Computed values

compound; case; theory; remark; result
beta-Si₃N₄ (0001) with 6.0 OH and 6.0 NH groups per nm²; "reaction O-[C3H9Si]* + Ru(EtCp)2 → O-Ru(EtCp)* + [C3H9Si]EtCp (Ru(EtCp)2 = bis(ethylcyclopentadienyl)ruthenium) at a full inhibitor layer of (dimethylamino)trimethylsilane (bound by SiMe3(NMe2) + H* → SiC3H9* + C2H7N; 2.0 per nm²), 1.50 nm² slab cell, gas phase at 10 Pa"; transition-state theory on r²SCAN+rVV10; "not checked against measurements; from a constrained structure, not a true saddle; the slab has a lower form; with estimated vibrations"; "base-10 logarithm of the Arrhenius A factor for reaction from the adsorbed precursor state in s⁻¹ at 250 °C 13.2; base-10 logarithm of the unimolecular rate constant from the adsorbed state in s⁻¹ at 250 °C -38.3"
layer of adsorbed N(CH₃)₂ on β-Mo₂N(001) with mixed Mo/N termination; 1.08 nm² of surface per periodic cell; rev-vdW-DF2; not checked against measurements; "integral formation energy per adsorbate at 0.9 nm⁻² coverage, vs. CH₄(g), NH₃(g) and H₂(g) 0.80 eV; integral formation energy per adsorbate at 1.9 nm⁻² coverage, vs. CH₄(g), NH₃(g) and H₂(g) 0.80 eV; integral formation energy per adsorbate at 2.8 nm⁻² coverage, vs. CH₄(g), NH₃(g) and H₂(g) 0.83 eV; integral formation energy per adsorbate at 3.7 nm⁻² coverage, vs. CH₄(g), NH₃(g) and H₂(g) 0.83 eV; integral formation energy per adsorbate at 4.6 nm⁻² coverage, vs. CH₄(g), NH₃(g) and H₂(g) 0.93 eV; integral formation energy per adsorbate at 5.6 nm⁻² coverage, vs. CH₄(g), NH₃(g) and H₂(g) 1.11 eV"